Simulation summary

- Pd$_5$CoTe (P4/mmm): r2SCAN bulk modulus 146 GPa
- FeVB$_2$O$_6$ (P312): r2SCAN+U energy of formation -2.34 eV per atom
- Au$_5$MoP$_4$ (P-1): r2SCAN+rVV10 volume 16.7 Å³ per atom
- Mn$_3$NiLa$_4$O$_{12}$ (P-1): r2SCAN+U fit to orders Curie-Weiss temperature by the fit to orders 782 K
- AlCdSbSe (Cc): r2SCAN+rVV10 energy of formation -0.47 eV per atom
- PbCu2O3 (Cmme): HSE06 theoretical least direct gap 2.68 eV
- Ba$_2$OTe (P4/nmm): r2SCAN energy of formation -2.49 eV per atom
- Ge3ReO8 (Pmn21), (010) surface: r2SCAN surface energy 1.01 J/m²
- NdCoGe (P4/nmm), double counting: fixed, bands: pbesol, kelvin: 600: PBEsol+DMFT at 600 K with a fixed double counting, paramagnetic (remark: 4f levels left out; 4f moments left out) paramagnet's gap by DMFT 0.0 eV, mass enhancement by DMFT 2.10, electronic heat capacity coefficient γ by DMFT, per formula unit 18.8 mJ/(mol K²), paramagnet's largest lasting local moment along one axis by DMFT 0.60 μB, largest instantaneous local moment along one axis by DMFT 1.53 μB
- B$_2$O$_2$S (R-3c): r2SCAN+rVV10 density 1.88 g/cm³, energy above competing phases 69 meV/atom, cohesive energy 6.09 eV/atom
- Al$_3$Cu$_5$Cs$_4$F$_{24}$ (C2/m): r2SCAN+U (remark: the magnetic order is undecided) net moment 0.06 μB per atom
- VCdCaO$_3$Te (P2$_1$): r2SCAN density 4.89 g/cm³, energy above competing phases 151 meV/atom, cohesive energy 4.83 eV/atom, states at Fermi level 0.03 per eV per atom
- AgBaSb (P-6m2): r2SCAN+rVV10 bulk modulus 46 GPa
- GeSiH$_2$ (P-3m1): HSE06 theoretical band gap 2.22 eV
- MoNb$_2$O$_6$ (P-1): r2SCAN energy of formation -2.48 eV per atom
- S (P3$_2$21): rev-vdW-DF2 energy of formation 0.02 eV per atom [expt.: S (β (monoclinic), P21/c): formation enthalpy 0.3 kJ/mol]
- half-Heusler NiVSb(311) slab: r2SCAN+rVV10 surface energy 1.50 J/m²
- AlNO$_4$ (C2): r2SCAN+rVV10 volume 11.4 Å³ per atom
- ZnSbCl$_7$ (P2$_1$): r2SCAN+rVV10 net moment 0.00 μB per atom
- Be$_2$Cu$_3$O$_5$ (P4$_2$/mmc): HSE06 net moment 0.00 μB per atom
- TiZr$_2$InN$_5$ (Pmn2$_1$): r2SCAN net moment 0.00 μB per atom
- BeB2O4 (Pc), gap: HSE06, wavelength: 589, thickness: 500: r2SCAN theoretical Kane energy of the transition across the least direct gap 0.02 eV
- Mg3(BO3)(CO3)(OH) (C2): HSE06 volume 9.4 Å³ per atom
- Li$_5$PS$_4$Cl$_2$(010) slab (Amm2): r2SCAN ionization potential 6.52 eV